DFT results

formula, space group, method, result
BaAuAs2, Cmcm, r²SCAN+rVV10, shear modulus 27.3 GPa; Young's modulus 72.3 GPa; Poisson's ratio σ 0.32; ρ_calc 8.13 g/cm^3; bulk modulus 68.1 GPa; universal anisotropic index 0.19
CoPaI6, P-31m, r²SCAN+U+rVV10, energy separation to the next valence band of the same spin 0.00 eV
D024 Al3Dy, -, r²SCAN, lightness (L*) 82; a* coordinate in CIELAB color space 0.00; CIE b* -1; CIELAB chroma 1
orthorhombic NiRhRu, Imm2, r²SCAN, Ni-3d N(EF) per eV per Ni atom 0.94; Ru-4d N(EF) per eV per Ru atom 1.18; Rh-4d N(EF) per eV per Rh atom 0.69
monoclinic Ba6I3P2Rh, C2/m, r²SCAN+rVV10, distance between the nearest barium and rhodium atoms 3.09 Å; distance between the nearest barium and phosphorus atoms 3.17 Å; distance between the nearest barium and iodine atoms 3.65 Å
rhombohedral CaLi2Mg2Si2, R-3m, r²SCAN, Vzz(Si) 1.50 ×10²¹ V/m²; electric field gradient asymmetry η at the silicon nucleus 0.00
trigonal Ba3CdO8Ti2, P-3m1, HSE06, "calculated smallest direct band-gap energy Eg,dir 5.59 eV; calculated fundamental gap including spin–orbit effects 5.55 eV"
NaVH3BP2O10, C2/c, r²SCAN+U shifted to the HSE06 gap, "threshold energy for direct absorption of 1 per micrometer 4.82 eV; calculated energy difference ΔE (absorption onset minus band gap) 1.34 eV; threshold energy for direct absorption of 10 per micrometer 5.48 eV; linear absorption coefficient (direct transitions, 589 nm) 0.00 per μm; ideal solar cell efficiency for a 0.5 μm thick absorber with direct absorption only 0.0 %"